{"formula": "Ga3Tb5", "sg": "I4/mcm", "xc": "DFT (r2SCAN)", "electrons per atom (filled shells, Tb 5d)": 2.0, "band centre from the Fermi level (filled shells, Tb 5d) [eV]": -1.57, "electrons per atom (filled shells, Ga 4s)": 1.1, "band centre from the Fermi level (filled shells, Ga 4s) [eV]": -6.24, "electrons per atom (filled shells, Ga 4p)": 2.5, "band centre from the Fermi level (filled shells, Ga 4p) [eV]": -1.65}
{"formula": "FePdAu2", "sg": "P4/mmm", "xc": "DFT (r2SCAN)", "electrons per atom (filled shells, Fe 3d)": 6.5, "band centre from the Fermi level (filled shells, Fe 3d) [eV]": -3.34, "electrons per atom (filled shells, Pd 4d)": 9.4, "band centre from the Fermi level (filled shells, Pd 4d) [eV]": -2.29, "electrons per atom (filled shells, Au 5d)": 9.7, "band centre from the Fermi level (filled shells, Au 5d) [eV]": -4.78}
{"formula": "C10H18O4", "sg": "P-1", "xc": "r2SCAN+rVV10", "electrons per atom (filled shells, C 2p)": 2.8, "band centre from the valence band top (filled shells, C 2p) [eV]": -3.85, "electrons per atom (filled shells, H 1s)": 0.7, "band centre from the valence band top (filled shells, H 1s) [eV]": -4.02, "electrons per atom (filled shells, O 2p)": 4.5, "band centre from the valence band top (filled shells, O 2p) [eV]": -3.00}
{"formula": "FeCoNiZn", "sg": "F-43m", "xc": "DFT (r2SCAN)", "electrons per atom (filled shells, Fe 3d)": 6.7, "band centre from the Fermi level (filled shells, Fe 3d) [eV]": -3.35, "electrons per atom (filled shells, Co 3d)": 7.9, "band centre from the Fermi level (filled shells, Co 3d) [eV]": -2.32, "electrons per atom (filled shells, Ni 3d)": 8.9, "band centre from the Fermi level (filled shells, Ni 3d) [eV]": -2.36}
{"formula": "Sn2Ta5Ti", "sg": "P-4m2", "xc": "DFT (r2SCAN)", "electrons per atom (filled shells, Ti 3d)": 2.9, "band centre from the Fermi level (filled shells, Ti 3d) [eV]": -1.36, "electrons per atom (filled shells, Ta 5d)": 4.1, "band centre from the Fermi level (filled shells, Ta 5d) [eV]": -1.90, "electrons per atom (filled shells, Sn 5s)": 1.2, "band centre from the Fermi level (filled shells, Sn 5s) [eV]": -8.58}
{"formula": "InTlRh2Li4", "sg": "P-4m2", "xc": "DFT (r2SCAN)", "electrons per atom (filled shells, In 5s)": 1.3, "band centre from the Fermi level (filled shells, In 5s) [eV]": -5.98, "electrons per atom (filled shells, In 5p)": 2.4, "band centre from the Fermi level (filled shells, In 5p) [eV]": -2.45}
{"formula": "antimony", "sg": "Cmce", "xc": "r2SCAN+rVV10", "electrons per atom (filled shells, Sb 5s)": 1.8, "band centre from the Fermi level (filled shells, Sb 5s) [eV]": -9.11, "electrons per atom (filled shells, Sb 5p)": 3.2, "band centre from the Fermi level (filled shells, Sb 5p) [eV]": -2.98}
{"formula": "MoLi2OF5", "sg": "Cm", "xc": "r2SCAN+U", "electrons per atom (filled shells, Mo 4d)": 3.3, "band centre from the valence band top (filled shells, Mo 4d) [eV]": -4.49, "electrons per atom (filled shells, O 2p)": 4.6, "band centre from the valence band top (filled shells, O 2p) [eV]": -3.42, "electrons per atom (filled shells, F 2p)": 5.6, "band centre from the valence band top (filled shells, F 2p) [eV]": -3.92}
{"formula": "Sn2In2Pd", "sg": "I41/amd", "xc": "DFT (r2SCAN)", "electrons per atom (filled shells, Sn 5s)": 1.5, "band centre from the Fermi level (filled shells, Sn 5s) [eV]": -6.92, "electrons per atom (filled shells, Sn 5p)": 2.4, "band centre from the Fermi level (filled shells, Sn 5p) [eV]": -3.42}
{"formula": "Ruddlesden–Popper FeSr2O3F", "xc": "r2SCAN+U", "electrons per atom (filled shells, Fe 3d)": 5.7, "band centre from the valence band top (filled shells, Fe 3d) [eV]": -5.30, "electrons per atom (filled shells, O 2p)": 5.3, "band centre from the valence band top (filled shells, O 2p) [eV]": -2.30, "electrons per atom (filled shells, F 2p)": 5.8, "band centre from the valence band top (filled shells, F 2p) [eV]": -4.45}
{"formula": "Ga6In12Ge", "sg": "R-3", "xc": "DFT (r2SCAN)", "electrons per atom (filled shells, In 5s)": 1.2, "band centre from the Fermi level (filled shells, In 5s) [eV]": -4.72, "electrons per atom (filled shells, In 5p)": 1.7, "band centre from the Fermi level (filled shells, In 5p) [eV]": -3.49, "electrons per atom (filled shells, Ga 4s)": 1.2, "band centre from the Fermi level (filled shells, Ga 4s) [eV]": -5.54}
{"formula": "InRu3Zr2", "sg": "P4/mmm", "xc": "DFT (r2SCAN)", "electrons per atom (filled shells, Zr 4d)": 2.9, "band centre from the Fermi level (filled shells, Zr 4d) [eV]": -2.52, "electrons per atom (filled shells, Ru 4d)": 7.4, "band centre from the Fermi level (filled shells, Ru 4d) [eV]": -2.09, "electrons per atom (filled shells, In 5s)": 1.0, "band centre from the Fermi level (filled shells, In 5s) [eV]": -6.36}
{"formula": "double perovskite MnNiNd2O6", "xc": "r2SCAN+U", "electrons per atom (filled shells, Nd 5d)": 1.2, "band centre from the valence band top (filled shells, Nd 5d) [eV]": -3.15, "electrons per atom (filled shells, Ni 3d)": 8.2, "band centre from the valence band top (filled shells, Ni 3d) [eV]": -2.87, "electrons per atom (filled shells, Mn 3d)": 4.8, "band centre from the valence band top (filled shells, Mn 3d) [eV]": -4.04}
{"formula": "InNi3Mg2", "sg": "P63/mmc", "xc": "DFT (r2SCAN)", "electrons per atom (filled shells, Ni 3d)": 9.0, "band centre from the Fermi level (filled shells, Ni 3d) [eV]": -1.63, "electrons per atom (filled shells, In 5s)": 1.4, "band centre from the Fermi level (filled shells, In 5s) [eV]": -6.44, "electrons per atom (filled shells, In 5p)": 2.9, "band centre from the Fermi level (filled shells, In 5p) [eV]": -3.49}
{"formula": "PdGeBi", "sg": "C2/m", "xc": "DFT (r2SCAN)", "electrons per atom (filled shells, Pd 4d)": 9.2, "band centre from the Fermi level (filled shells, Pd 4d) [eV]": -3.68, "electrons per atom (filled shells, Ge 4s)": 1.5, "band centre from the Fermi level (filled shells, Ge 4s) [eV]": -8.49, "electrons per atom (filled shells, Ge 4p)": 2.6, "band centre from the Fermi level (filled shells, Ge 4p) [eV]": -3.46}
{"formula": "TlRa2Ca3Cu4O11", "sg": "Pmm2", "xc": "DFT (r2SCAN)", "electrons per atom (filled shells, Tl 6s)": 0.9, "band centre from the Fermi level (filled shells, Tl 6s) [eV]": -4.90, "electrons per atom (filled shells, Tl 6p)": 0.8, "band centre from the Fermi level (filled shells, Tl 6p) [eV]": -2.21, "electrons per atom (filled shells, Cu 3d)": 9.2, "band centre from the Fermi level (filled shells, Cu 3d) [eV]": -2.79}